Simulation summary

| compound | space group | case | functional | remark | magnetization M [Bohr magnetons per atom] |
|---|---|---|---|---|---|
| tetragonal Au6MnTi | P4/mmm, #123 | - | PBEsol | - | 0.72 |
| rhombohedral Cr2MnSiSe6 | R3, #146 | +2% biaxial strain in the (0001) plane, other dimensions held | LDA | - | 1.10 |
| orthorhombic Ag2Fe | Pnma, #62 | - | LDA | - | 0.90 |
| tetragonal Al2WCo2 | I4/mmm, #139 | - | PBEsol+SOC | - | 0.31 |
| trigonal CoFe2 | P-3m1, #164 | -1.2% biaxial strain in the (0001) plane | TM | - | 2.29 |
| tetragonal Bi2Eu2Yb2O | I4/mmm, #139 | +4.5% biaxial strain in the (001) plane | r2SCAN | 4f moments left out | 2.00 |
| tetragonal PtCoLaSi2 | P4/nmm, #129 | spins alternating (100) planes | LDA | - | 0.08 |
| Cs2MnF4 | I4/mmm | - | LDA+U | - | 0.71 |
| Co13Sn3 | Pm-3m | - | r2SCAN | - | 1.36 |
| cubic CoRh3 | Pm-3m, #221 | -0.75% uniaxial strain along [110] | PBEsol | - | 0.68 |
| trigonal MoMgF6 | P-31c, #163 | -1.6% biaxial strain in the (0001) plane | HSE12s | - | 0.25 |
| PbMn2SeTe2 | P3m1 | - | r2SCAN | not the ground state | 1.67 |